Simulation summary

Q: What does r2SCAN give for MoNi3 (Pmmn) (r2SCAN structure, axes a < c < b)?
A: The average Fermi velocity is 3.22 ×10⁵ m/s.

Task: estimate the rev-vdW-DF2 result for the reaction MoONCl3* → MoOCl3* + N* on Mo/N-terminated β-Mo2N(001) (remark: this method puts whole depositions too far uphill).
Answer: reaction energy with each species adsorbed separately -1.37 eV

Task: estimate the scalar-relativistic LDA result for an isolated pair of neutral Al and K atoms (lowest electronic state found, relative to the separate atoms) (remark: not checked against measurements).
Answer: energy relative to the separated atoms at R = 1.5 Å 11.41 eV, energy relative to the separated atoms at R = 1.6 Å 8.079 eV, energy relative to the separated atoms at R = 1.8 Å 4.157 eV, energy relative to the separated atoms at R = 2 Å 2.073 eV, energy relative to the separated atoms at R = 2.2 Å 0.878 eV and energy relative to the separated atoms at R = 2.4 Å 0.198 eV

Q: What does r2SCAN+rVV10 give for a slab model of the tetragonal HfO2 (101) surface (P42/nmc, free-standing, 6 cation layers) (H2O adsorbed on both surfaces at 2 per 45 Å² each, indexed to lattice parameters 3.6, 3.6 and 5.2 Å) (remark: not checked against measurements; sensitive to the arrangement of H)?
A: The effective coordination number (ECN) in cation layer 1, counting from the face with higher E_vac is 6.3, the effective coordination number (ECN) in cation layer 2, counting from the face with higher E_vac is 6.4, the effective coordination number (ECN) in cation layer 3, counting from the face with higher E_vac is 6.5, the effective coordination number (ECN) in cation layer 4, counting from the face with higher E_vac is 6.6, the effective coordination number (ECN) in cation layer 5, counting from the face with higher E_vac is 6.4 and the effective coordination number (ECN) in cation layer 6, counting from the face with higher E_vac is 6.3.

Q: What does optB88-vdW//rev-vdW-DF2 give for CH3OH* on Si-terminated TiSi2(021) (C49 phase, cell with a < c < b) (remark: the same calculation in rev-vdW-DF2 missed its lab check on binding energies)?
A: The adsorption Gibbs free energy ΔG_ads(T, p) at T = 200 °C and p = 10 Pa, harmonic approximation is 0.64 eV, the adsorption Gibbs free energy ΔG_ads(T, p) at T = 300 °C and p = 10 Pa, harmonic approximation is 0.87 eV and the adsorption Gibbs free energy ΔG_ads(T, p) at T = 400 °C and p = 10 Pa, harmonic approximation is 1.09 eV.

Q: What does optB88-vdW//rev-vdW-DF2 give for the reaction Ru(EtCp)(dmpd)(g) + 19 O2(g) → Ru(s) + 14 CO2(g) + 10 H2O(g) (dmpd: 2,4-dimethylpentadienyl) (remark: this method missed its lab check, putting depositions too far uphill)?
A: The reaction energy from total electronic energies is -78.51 eV, the Gibbs free energy of reaction at 200 °C and 1 bar partial pressure of each gas is -80.48 eV, the Gibbs free energy of reaction at 300 °C and 1 bar partial pressure of each gas is -80.98 eV and the Gibbs free energy of reaction at 400 °C and 1 bar partial pressure of each gas is -81.50 eV.

Task: estimate the RPBE result for a substitutional aluminum dopant in fcc Cu (remark: the same calculation in PBEsol missed its lab check).
Answer: V_rel 2.3 Å³, rate of change of formation energy with (111) in-plane biaxial tensile strain -24 meV/% and slope of defect formation energy vs. axial tensile strain, uniaxial stress in the [100] direction -3 meV/%

Task: estimate the r2SCAN+rVV10 result for the removal of one surface atom as Ti(g) on TiN(100) at zero adsorbate coverage (0.71 nm^2 surface supercell) (remark: not checked against measurements; an upper bound).
Answer: ΔE_removal at the most favorable site found, with any ligands drawn from the surface 8.52 eV

Task: estimate the scalar-relativistic r2SCAN result for a pair of neutral Kr and Ru atoms in vacuum (lowest state found, E_int/Vnn, with Vnn the nuclear repulsion energy) (remark: not checked against measurements).
Answer: φ(r = 2.4 Å) 7.39e-05, φ(r = 2.6 Å) 3.49e-05, φ(r = 2.8 Å) 1.55e-05, φ(r = 3 Å) 5.8e-06 and φ(r = 3.25 Å) 3.1e-08

Task: estimate the BEEF-vdW on rescaled rev-vdW-DF2 geometries result for Ru/Si-terminated CsCl-type RuSi(110) with one Ru atom replaced by Ti at a depth of 0.2 Å (remark: the same calculation in rev-vdW-DF2 missed its lab check on pure metals).
Answer: formation energy of substitutional Ti on the Ru site (referenced to the elemental solids) 0.03 eV and solute segregation energy (zero at the corresponding site 4.2 Å deep, negative where this site is more stable) -1.01 eV

Task: estimate the PBEsol result for polar orthorhombic (Pca21) HfO2 with Si on 6.25% of the cation sites, with the dopants filling adjacent cation planes in turn, normal to the polar phase's b axis (stress-free, Hf30Si2O64 cell, uniform polarization reversal with the polar and spacer layers swapping roles) (remark: not checked against measurements).
Answer: activation barrier for ferroelectric switching 9.4 meV per formula unit, ΔE between final and initial polarization states, E_final − E_initial, with dopants kept on their original sites -17.5 meV per formula unit and Ps along c (ΔP/2) 38.2 μC cm⁻²

Task: estimate the rev-vdW-DF2 result for the reaction W((CH3)3CN)2* → W(CH3C(CH2)(CH3)N)((CH3)3CN)* + H* on Si-terminated tetragonal WSi2(112) (remark: this method missed its lab check).
Answer: ETS − EIS, with the adsorbed reactant as initial state 1.51 eV

Q: What does HISS give for H interstitial in amorphous In-Ga-Zn-O (In:Ga:Zn = 2:1:1) (EF at CBM, ½H2 as reference state, 171-atom structure no. 3) (remark: a learned potential made the glass; not checked against measurements)?
A: The site-minimum formation energy, charge +1 is -1.10 eV, the formation energy of the charge -1 defect at its most stable site, with only hydrides counted in the -1 state is 0.40 eV and the formation energy E_f at the most favorable site for OH with two neighboring trapped electrons at charge -1 is 0.17 eV.

Task: estimate the HISS result for vacant O site near the boundary between non-crystalline HfO2 and non-crystalline InGaZn4O7 (d = 0.1 Å from interface 2 into a-InGaZn4O7, first shell 2 Hf / 1 Zn, EF = EV (a-InGaZn4O7), μ ref. O2 molecule) (remark: one site in one model; a lower structure may be missing; not checked against measurements).
Answer: formation energy of the defect with charge q = +2 -2.92 eV

Q: What does DD-PBE0 on HSE06 geometries give for calcium on the indium site in bixbyite In2O3 (Ia-3, #206) (charge 0, spin 1/2, on the In site with 6 O at a mean 2.18 Å, about C1 symmetry, nucleus: Ca with 6 O at 2.27 to 2.42 Å, part of the defect, 2.42 Å from the atom with the most spin) (remark: a lower, rearranged state exists)?
A: The quadrupole coupling constant e²qQ/h of ⁴³Ca is -4.20 MHz and the local spin population from Voronoi analysis is -0.002 electrons.

Task: estimate the ωB97M-V//ωB97X-D3(BJ) result for the gas-phase dissociative electron attachment e⁻ + Co(allyl)(CO)2 → Co(allyl)(CO)⁻ + CO (remark: not checked against measurements; the double hybrid and the other functionals disagree).
Answer: thermochemical threshold Eth(0 K) 0.35 eV